First-principles data

crystal	case	theory	remark	result
polar orthorhombic (Pca21) Hf0.5Zr0.5O2 with Ba on 3.12% of the cation sites and compensating vacancies on 1.56% of the O sites	(111) film at +2% biaxial strain, one quasi-random Zr16Hf15BaO63 cell, uniform polarization reversal with oxygen crossing the cation planes, through Pbcm	HSE06 on r2SCAN+rVV10 geometries	-	calculated E_gap (at the transition state) 5.09 eV
wurtzite-type AlN with lithium substituted on 12.5% and phosphorus on 12.5% of the cation sites	cell relaxed to zero stress, single Al36Li6P6N48 SQS, lowest-energy polarization inversion path found with no imposed uniformity, 48 f.u.	HSE06 on r2SCAN+rVV10 geometries	-	calculated E_gap (at the transition state) 1.45 eV
8-formula-unit PbTiO3 perovskite supercell with 1 Zr substituted for Ti	fully relaxed, space group P4mm	HSE06 on r2SCAN+rVV10 geometries	not checked against measurements; functionals give different forms of the perovskite cell	calculated E_gap 2.98 eV
held-flat layered hexagonal Al0.75Sc0.25N with 6.25% O substituting on the anion sublattice and 2.08% charge-compensating vacancies on the cation sublattice	in-plane lattice fixed to that of wurtzite (0001) at +3% biaxial strain, one Al35Sc12N45O3 special quasirandom structure	DFT (r2SCAN)	the same calculation in HSE06 missed its lab check	calculated E_gap (counting any defect levels) 2.36 eV
perovskite BaZrO3 with 1 Ga for Zr and 1 F for O in 8 formula units	lowest arrangement found, stress-free, space group P4	HSE06 on r2SCAN+rVV10 geometries	not checked against measurements	calculated E_gap 4.71 eV
ZrO2 (polar orthorhombic, No. 29) doped with Y and V on 3.12% and 3.12% of the cation sites respectively	fully relaxed, single Zr30YVO64 SQS	DFT (LDA)	not checked against measurements	calculated E_gap (counting any defect levels) 1.69 eV
antiparallel-stacked CdI2 bilayer in the AbC AcB configuration	stacking sequence read from the bottom up, capital letters denote anions	HSE06 on r2SCAN+rVV10 geometries	not checked against measurements	calculated E_gap 3.29 eV
wurtzite-type AlN with strontium substituted on 12.5% and zirconium on 12.5% of the cation sites	fully relaxed, single Al36Sr6Zr6N48 SQS	DFT-PBEsol	the same calculation in HSE06 missed its lab check	calculated E_gap (counting any defect levels) 1.21 eV
an antiparallel bilayer of GaSe-type InS on SnSe2 in AbC BaaB stacking	sites lettered from the bottom, anions in capitals, strained to a common lattice	r2SCAN+rVV10	not checked against measurements	calculated E_gap 1.09 eV
ZrO2 (tetragonal, P42/nmc) with 3.12% of the anions replaced by Se	Zr32O62Se2 supercell, cell shape and volume relaxed to zero stress	hybrid DFT (HSE06)	not checked against measurements; the tetragonal cell is distorted, and is tetragonal only on average	calculated E_gap (counting any defect levels) 3.49 eV
6L MoS2 with layer sequence AbA–BcB–CaC–BcB–AbA–BcB (bottom to top)	stacking sequence read from the bottom up, capital letters denote anions	rev-vdW-DF2	not checked against measurements	calculated E_gap 0.91 eV
ZrO2 in the centrosymmetric, antipolar orthorhombic Pbca structure	lattice-matched to the polar phase's (101) plane under +2% biaxial strain, in its own preferred orientation by energy	HSE06 on r2SCAN+rVV10 geometries	not checked against measurements	calculated E_gap 5.34 eV
rock salt AlN with C on 2.08% of the anion sites and O on 2.08% of the anion sites	Al48CN46O supercell, cell shape and volume relaxed to zero stress	DFT (r2SCAN)	the same calculation in HSE06 missed its lab check	calculated E_gap (counting any defect levels) 5.19 eV
rock salt ZnO with Ge on 4.17% of the cation sites and compensating vacancies on 4.17% of the cation sites	stress-free, one quasi-random Zn44Ge2O48 cell	DFT (LDA)	the same calculation in HSE06 missed its lab check	calculated E_gap (counting any defect levels) 1.18 eV
tetragonal Hf0.5Zr0.5O2 in P42/nmc with La at 6.25% and Ce at 3.12% of the cation sites and O vacancies at 1.56% of the O sites for charge neutrality	fully relaxed, single Zr15Hf14La2CeO63 SQS	HSE06 on r2SCAN+rVV10 geometries	not checked against measurements	calculated E_gap (counting any defect levels) 3.80 eV
Pca2₁ ZrO2 with 3.12% La on cation sites and 1.56% Cl on anion sites	fully relaxed, single Zr31LaO63Cl SQS	HSE06 on r2SCAN+rVV10 geometries	not checked against measurements	calculated E_gap (counting any defect levels) 5.32 eV